Calculated properties

With PET-OMAD-S (machine-learned potential), we obtain for ordered In0.8Al0.2P (I-4) a C44 of 42.53 GPa.